HSE06 gives the (100) surface of TaNb8 (I4/mmm) (19.6 Å film) (remark: doubtful: it includes the strain energy of another functional's geometry) a surface energy of 2.4 J/m^2. PBEsol predicts that intermetallic Co3Cu5(11-20) surface (#166) (3.7-Å-thick slab) has a surface energy of 2.2 J/m^2. SevenNet-l3i5 (machine-learned potential) predicts that the (101) surface of Ba2Zn (I4/mcm) (8.2 Å film) has a surface energy of 0.2 J/m^2. HSE06 gives the (11-20) surface of titanium vanadium carbide (Ti2VC) (#194) (4.4-Å-thick slab) (remark: doubtful: it includes the strain energy of another functional's geometry) a surface energy of 2.3 J/m^2. LDA predicts that the (001) surface of KFeCl4 (potassium tetrachloroferrate(III)) (#14) (14.6-Å-thick slab) (remark: doubtful: it includes the strain energy of another functional's geometry) has a surface energy of 0.1 J/m^2. r2SCAN+rVV10 gives the (100) surface of rubidium manganese mercury chloride (Rb2MnHgCl6) (#225) (7.2-Å-thick slab) (remark: not the ground state; doubtful: the run may have ended in a false, metastable or unconverged electronic or spin state) a surface energy of 0.5 J/m^2. LDA (VWN) gives the (0001) surface of Li2NiO2 (P-3m1) (14.8 Å film) (remark: doubtful: it includes the strain energy of another functional's geometry) a surface energy of 0.6 J/m^2. r2SCAN gives the (010) surface of scandium bismuth aluminum oxide (ScBi2AlO6) (#14) (8.4-Å-thick slab) a surface energy of 1.0 J/m^2.